amorphous InZnO_x (In/Zn = 1/5), Zn atom (bonded to 4 O; to 5 O without the defect; 3.05 Å from the defect) at interstitial H (charge +1; as a hydroxyl; nearest metals Zn at 2.2 Å, Zn at 2.4 Å, Zn at 2.6 Å, Zn at 2.7 Å and In at 2.8 Å) by HSE06 on r2SCAN geometries (remark: such values missed their lab check; a learned potential made the glass; the sign means little, as η is near 1) => nuclear quadrupole coupling constant C_Q of ⁶⁷Zn -17.2 MHz
amorphous GaZnO_x (Ga/Zn = 1/5), Zn atom (bonded to 4 O; 3.22 Å from the defect) at interstitial H (charge -1; as H on metal; nearest metals Zn at 1.7 Å, Ga at 1.8 Å, Zn at 2.2 Å, Zn at 3.0 Å and Zn at 3.1 Å) by LAK on r2SCAN geometries (remark: such values missed their lab check; a learned potential made the glass; usually not the lowest form at this charge) => nuclear quadrupole coupling constant C_Q of ⁶⁷Zn -22.8 MHz
amorphous In-Ga-Zn-O (In:Ga:Zn = 3:1:2), Zn atom (bonded to 4 O; 3.82 Å from the defect) at an O vacancy with one H 2.8 Å away (charge -1; as H on metal; the missing O was bonded to 1 In, 1 Ga and 2 Zn; the metals nearest to the vacant site are Ga at 1.5 Å, In at 1.8 Å, Zn at 2.7 Å, Zn at 2.9 Å and Zn at 3.0 Å) by r2SCAN (remark: such values missed their lab check; a learned potential made the glass; it may ionize in a larger cell; metals trap two of the electrons, and in HSE06 such forms are almost never as stable as charge +1) => nuclear quadrupole coupling constant C_Q of ⁶⁷Zn 23.3 MHz, quadrupolar asymmetry parameter η_Q 0.69
amorphous In-Ga-Zn-O (In:Ga:Zn = 2:1:3), Zn atom (bonded to 4 O; 2.45 Å from the defect) at interstitial H (charge +1; as a hydroxyl; nearest metals In at 2.4 Å, Zn at 2.4 Å, Zn at 2.5 Å, Zn at 2.6 Å and Zn at 2.7 Å) by LAK on r2SCAN geometries (remark: such values missed their lab check; a learned potential made the glass; the sign means little, as η is near 1) => nuclear quadrupole coupling constant C_Q of ⁶⁷Zn 15.3 MHz
amorphous InZnO_x (In/Zn = 1/3), Zn atom (bonded to 4 O; 3.96 Å from the defect) at interstitial H (charge -1; as a hydroxyl; nearest metals Zn at 2.4 Å, Zn at 2.9 Å, In at 2.9 Å, Zn at 2.9 Å and In at 3.0 Å) by HSE06 on r2SCAN geometries (remark: such values missed their lab check; a learned potential made the glass; it may ionize in a larger cell; metals trap two of the electrons, and in HSE06 such forms are almost never as stable as charge +1; includes a lasting rearrangement of the glass; the sign means little, as η is near 1) => nuclear quadrupole coupling constant C_Q of ⁶⁷Zn -17.5 MHz
amorphous In-Ga-Zn-O (In:Ga:Zn = 1:4:1), Zn atom (bonded to 4 O and 1 H; to 5 O without the defect; 1.97 Å from the defect) at an O vacancy holding one H (charge -1; as H on metal; the missing O was bonded to 1 In, 1 Ga and 2 Zn; nearest metals Zn at 1.9 Å, Zn at 2.0 Å, Ga at 2.2 Å, In at 2.2 Å and Ga at 3.4 Å) by r2SCAN (remark: such values missed their lab check; a learned potential made the glass; metals trap two of the electrons, and in HSE06 such forms are almost never as stable as charge +1; includes a lasting rearrangement of the glass) => nuclear quadrupole coupling constant C_Q of ⁶⁷Zn 16.9 MHz, quadrupolar asymmetry parameter η_Q 0.60
amorphous GaZnO_x (Ga/Zn = 2/1), Zn atom (bonded to 4 O; 3.73 Å from the defect) at interstitial H (charge -1; as H on metal; nearest metals Zn at 1.7 Å, Ga at 1.7 Å, Ga at 2.8 Å, Ga at 3.0 Å and Ga at 3.4 Å) by r2SCAN (remark: such values missed their lab check; a learned potential made the glass; usually not the lowest form at this charge) => nuclear quadrupole coupling constant C_Q of ⁶⁷Zn 15.3 MHz, quadrupolar asymmetry parameter η_Q 0.32
amorphous GaZnO_x (Ga/Zn = 1/2), Zn atom (bonded to 4 O; 3.92 Å from the defect) at an O vacancy with one H 4.0 Å away (charge -1; as H on metal; the missing O was bonded to 1 Ga and 2 Zn; the metals nearest to the vacant site are Zn at 1.4 Å, Zn at 1.7 Å, Ga at 2.1 Å, Ga at 3.1 Å and Zn at 3.2 Å) by HSE06 on r2SCAN geometries (remark: such values missed their lab check; a learned potential made the glass; metals trap two of the electrons, and in HSE06 such forms are almost never as stable as charge +1; the sign means little, as η is near 1) => nuclear quadrupole coupling constant C_Q of ⁶⁷Zn -20.1 MHz